r2SCAN-D4/SMD//B3LYP-D4 with 12 explicit outer waters predicts that the solution-phase equilibrium H3SiO4⁻ + [Ba(H2O)9]²⁺ ⇌ [Ba(H3SiO4)(H2O)8]⁺ + H2O (solvent: water) (ligand, in any protonation state: silicate) (remark: the same calculation in ωB97M-V/SMD missed its lab check; the method's mean absolute error on like measurements is 2.9 log units) has a log10 of the binding constant at 25 °C of -5.8.
r2SCAN+rVV10 predicts that monoclinic (P21/c) HfO2 with C on 3.12% of the anion sites and compensating vacancies on 3.12% of the O sites (stress-free, Hf32C2O60 cell) has a density of 10.040 g/cm³ and an effective polar phonon frequency of 350 cm-1.
HSE06-D3(BJ)//r2SCAN+rVV10 with a CCSD(T) cluster correction gives the etch step (*O)SiF3 + HF(g) + NH3(g) → *OH + NH3(g) + SiF4(g) (HF breaking the last Si-O back bond, with NH3 as the proton's relay; once the site has reacted with 2 HF) on amorphous SiO2 surface with 1.4 free OH/nm² (reacting Si initially has nearest neighbors F at 1.56, 1.57 and 1.58 Å and O at 1.59 Å and loses its bond to the one at 1.59 Å, 1.45 nm² cell) (remark: not checked against measurements; one patch of a glass that a learned potential made; one site of one small amorphous model; the product is barely a minimum; the surface is metastable, as it has a lower form) a reaction energy (from the separated reactants to the adsorbed products, before desorption) of -0.98 eV and a desorption energy of both gaseous products of 1.07 eV.
r2SCAN on HSE06 geometries gives a pair made of an Al vacancy and Hf substituting for Al (V_Al–Hf_Al) in wurtzite aluminium nitride (charge -1, spin 1/2, about C1 symmetry, nucleus: Al with 4 N at 1.87 to 1.89 Å, 1.89 Å from the atom with the most spin) (remark: the sign means little, as η is near 1) a quadrupole coupling eQVzz/h of ²⁷Al of -4.14 MHz.
rev-vdW-DF2 gives an ordered monolayer of the sulfonic acid C8H18O3S (R-SO3H → RSO3* + H*, R = octyl, H* on a surface anion) on pristine (110) surface of rutile TiO2 (remark: this kind of calculation missed its lab check; sensitive to the slab's thickness; at one density or more, not every molecule is bonded to the surface; at one density or more, protons moved, so the layer isn't quite the equation's product) a packing density with the lowest energy per molecule (out of 2.61, 3.49 and 5.23) of 2.61 molecules/nm².
rev-vdW-DF2 gives an ordered monolayer of the carboxylic acid C12H24O3 (R-COOH → RCOO* + ½ H2, R = 11-hydroxyundecyl) on pristine Pt(111) (surface density 3.75 molecules per nm², 1 in each cell) (remark: not checked against measurements) a reaction energy per molecule (from the uncoated surface and the gas, negative if favourable) of -1.15 eV, a reaction energy per area (from the uncoated surface and the gas, negative if favourable) of -4.3 eV/nm² and a work function of the uncoated surface of 5.99 eV.
LC-ωPBE-D3(BJ)/SMD//B3LYP-D4 predicts that aqueous Ge-Si oxidation by CH3CO3H (SiGe cluster model: Ge(OH)2F-SiH3) (with 3 extra water molecules treated explicitly, 1 mol L⁻¹ etchant, oxidation via a multistep mechanism) (remark: this method missed its lab check; ωB97M-V's barriers for Ge and SiGe are far above those from measured etch rates) has a log10 of the Eyring rate per bond in s⁻¹ (25 °C, 1 mol/L of etchant) of -0.7.
r2SCAN on HSE06 geometries predicts that Pd substituting for Hf (Pd_Hf) in baddeleyite-type hafnium dioxide (charge -3, spin 1/2, about C1 symmetry, nucleus: O with 2 Hf at 1.95 to 2.02 Å and 1 Pd at 2.15 Å, 2.15 Å from the atom with the most spin) (remark: in a test radical the isotropic part was over 25% off the all-electron value) has an isotropic ¹⁷O hyperfine coupling a of -58.8 MHz and an axial ¹⁷O hyperfine coupling b (A∥ = a + 2b) of -8.84 MHz.
DFT-HSE06 predicts that Si dangling bond with two Si and one O back bonds near the Si(001)/Al2O3 interface (0.6 Å into the Si from interface 1, the upper (001) face of Si against Al2O3, total charge 0, reaction: Si• + H2 → Si-H + H) (remark: one path at one site in one model; may include a change elsewhere in the stack; this method missed its lab check) has a reaction energy from separated reactants to separated products of 1.10 eV.
rev-vdW-DF2 predicts that the reaction 82/5 CuAl(s) + Cu(dmap)2(g) → 29/15 Cu9Al4(s) + 2/3 Al2O3(s) + 4/3 Al4C3(s) + 2 AlN(s) + 6 CH4(g) (dmap: 1-dimethylamino-2-propoxide) (remark: this method missed its lab check, putting depositions too far uphill) has an electronic reaction energy of -16.67 eV, a reaction free energy with each gas at 1 bar (200 °C) of -20.21 eV, a reaction free energy with each gas at 1 bar (300 °C) of -20.80 eV and a reaction free energy with each gas at 1 bar (400 °C) of -21.41 eV.
HSE06 ΔSCF gives an added Br atom (bonded to 1 Si at 2.20 Å; 2.7 Å into the amorphous SiO2 from the interface) at a Si dangling bond (backed by three O) with added Br (charge 0; 2.9 Å into the amorphous SiO2 from the interface) in a stack of SiO2/Si(001) stack (remark: atoms' shifts narrowly missed their lab check; one small model of the interface) a core-level Br 3d5/2 binding energy (from the valence band maximum of Si, calibrated to one measured line) of 69.79 eV.
DFT-r2SCAN gives Ta at the Σ5 (210)[001] symmetric tilt grain boundary in bcc W (substitutional solute on the W site, 1.11 atoms nm⁻²) a shortest Ta-W distance of 2.78 Å, a Bader charge of the Ta solute of 0.89 e and an expansion normal to the boundary, relative to the clean one of 0.01 Å.